## CaCu₂Sn₂ (C2/m), -0.5% strain applied along the [001] axis
r2SCAN results
atomic volume: 21.1 A^3/atom